DFT results

TlHgKSe (F$\bar{4}$3m)
functional: r2SCAN+rVV10
conduction-band density-of-states effective mass: 2.3 m_0
effective conduction band density of states (300 K): 8.9e+19 cm^-3
energy of the next conduction band above the lowest one: 1.26 eV
effective mass of holes: 1.3 m_0
hole density-of-states effective mass: 4.6 m_0
N$_{v}$ at 300 K: 2.4e+20 cm^-3

phosphoryl tribromide (Pnma)
functional: r2SCAN+rVV10
conduction-band density-of-states effective mass: 1.9 m_0
effective conduction band density of states (300 K): 6.4e+19 cm^-3
energy of the next conduction band above the lowest one: 0.00 eV
effective mass of holes: 2.3 m_0
hole density-of-states effective mass: 4.3 m_0
N$_{v}$ at 300 K: 2.2e+20 cm^-3